First-principles data

Within DFT (PBE), Co6Zn2BN in P4/mmm is found to have a formation energy per atom of 0.0 eV atom⁻¹. Within MACE-MPA-0+D3(BJ) (machine-learned potential), Mg3Zn2O5 in R-3m (+3% uniaxial strain along [0001]) is found to have a volume per atom of 10 A^3/atom. Within DFT (PBE), ordered Mg<sub>0.5</sub>Zn<sub>0.5</sub>CuO<sub>2</sub> in P3m1, #156 (remark: doubtful: it includes the strain energy of another functional's geometry) is found to have a formation energy per atom of -1.2 eV atom⁻¹. CaCdSn in P-62m, #189 (shear strain of +2.25% between the [11-20] and [1-100] directions) was studied in DFT-LDA, where its mean density of states in a window of roughly ±0.2 eV centred on E<sub>F</sub> equals 0.130 states/eV per atom, its E<sub>strained</sub> − E<sub>unstrained</sub> equals 0.993 meV per atom and its shear stress component equals 0.620 GPa. ordered W<sub>0.375</sub>Mo<sub>0.625</sub>N in P-3m1, #164 (-3% [1-100] uniaxial strain, lateral dimensions fixed) was studied in PET-OMat-S (machine-learned potential), where its E<sub>strained</sub> − E<sub>unstrained</sub> equals 18.42 meV per atom and its uniaxial normal stress (compression negative) equals -19.69 GPa. Ga<sub>3</sub>Al<sub>3</sub>P<sub>5</sub>As in P3m1, #156 (+1% biaxial strain in (0001), no Poisson relaxation) was studied in DFT (PBEsol), where its average distance from each atom to its closest neighbor equals 2.385 Å, its minimum distance from Al to its nearest neighbors equals 2.382 Å and its distance from aluminum to the furthest atom in its first coordination sphere equals 2.424 Å. Within DFT (PBE), ZrTi<sub>2</sub>TaVN<sub>5</sub> in Imm2, #44 is found to have a distance from tantalum to the furthest atom in its first coordination sphere of 2.179 Å. ordered Sn<sub>0.1</sub>Si<sub>0.9</sub> in R3m, #160 was studied in PET-OMAD-S (machine-learned potential) (remark: without LO-TO splitting), where its ω<sub>max</sub>(Γ) equals 490 cm^-1. Within DFT-LDA, α-AlF<sub>3</sub> in R-3c, #167 (shear strain of +1.5% between the [1-100] and [11-20] directions) is found to have an E<sub>strained</sub> − E<sub>unstrained</sub> of 0.568 meV per atom and a shear stress component of 1.175 GPa. Within PET-OMat-S (machine-learned potential), ordered ZnS<sub>0.5</sub>Se<sub>0.5</sub> in P3m1, #156 (ε<sub>biax</sub> = +2% in the (11-20) plane) is found to have an E<sub>strained</sub> − E<sub>unstrained</sub> of 6.191 meV per atom and a mean in-plane normal stress in the tension-positive convention of 2.254 GPa. TaZr2W4Al in P4/mmm (on the lattice of TaNb2W4Al) was studied in DFT (r2SCAN), where its average distance from each atom to its closest neighbor equals 2.768 Å and its average Zr-site bond length (8 nearest neighbors) equals 2.784 Å. Within MACE-MPA-0 (machine-learned potential), Ga3SbN4 in Amm2 is found to have a volume per atom of 14 A^3/atom. YSc<sub>2</sub>In<sub>3</sub>N<sub>6</sub> in Cm, #8 (ε<sub>biax</sub> = +2.4% in the (001) plane) was studied in MACE-MPA-0 (machine-learned potential), where its E<sub>strained</sub> − E<sub>unstrained</sub> equals 11.32 meV per atom and its mean in-plane normal stress in the tension-positive convention equals 5.609 GPa. VNb<sub>2</sub>N<sub>3</sub> in P-6m2, #187 (using the VW<sub>2</sub>N<sub>3</sub> cell parameters) was studied in DFT (PBEsol), where its theoretical energy band gap equals 0.0 eV. NaGa4 in I4/mmm was studied in DFT (PBE) (remark: without LO-TO splitting), where its ω<sub>max</sub>(Γ) equals 237 cm^-1. Ba<sub>2</sub>ZrMnO<sub>6</sub> in P4/mmm, #123 was studied in PET-OMat-S (machine-learned potential), where its lowest zone-centre optic mode frequency (negative when imaginary) equals 88.81 cm^-1. A sheet of Zr2VS4Se2 was studied in DFT (PBE), where its mean density of states in a window of roughly ±0.2 eV centred on E<sub>F</sub> equals 0.468 states/eV per atom, its spin polarization P close to the Fermi level equals 91.12 % and its maximum spin magnetic moment on a single atom equals 1.115 μ_B. HfSnS<sub>4</sub> in P3m1, #156 was studied in r2SCAN+D3(BJ), where its elastic stiffness constant C<sub>13</sub> equals 9.41 GPa, its elastic stiffness constant C<sub>33</sub> equals 33.30 GPa, its elastic stiffness constant C<sub>44</sub> equals 7.80 GPa and its Poisson's ratio from the Hill-averaged bulk and shear moduli equals 0.241. A 2D sheet of MnBr<sub>2</sub> (using the MnCl<sub>2</sub> cell parameters) was studied in hybrid DFT (HSE06), where its maximum spin magnetic moment on a single atom equals 4.551 μ_B. Ti<sub>5</sub>Te<sub>4</sub> in I4/m, #87 (P = 4 GPa) was studied in DFT (PBE), where its mean density of states in a window of roughly ±0.2 eV centred on E<sub>F</sub> equals 0.717 states/eV per atom. ordered Mg<sub>0.75</sub>Zn<sub>0.25</sub>O in R-3m, #166 was studied in WC, where its theoretical direct gap E<sub>g</sub>,dir equals 3.323 eV. Within rigid-ion Morse (force field), ordered Ba<sub>0.5</sub>Sr<sub>0.5</sub>TiO<sub>3</sub> in Amm2, #38 (ε<sub>biax</sub> = +3% in the (001) plane) (remark: doubtful) is found to have an E<sub>strained</sub> − E<sub>unstrained</sub> of 14.25 meV per atom and a mean in-plane normal stress in the tension-positive convention of 5.882 GPa. Within rev-vdW-DF2, B<sub>2</sub>NP in Pmm2, #25 (P = 1.5 GPa) is found to have an average electron effective mass of 0.89 mₑ. ZrNb<sub>2</sub>CrN<sub>4</sub> in Cm, #8 was studied in DFT (PBE), where its magnetization M equals 0.2 Bohr magnetons per atom.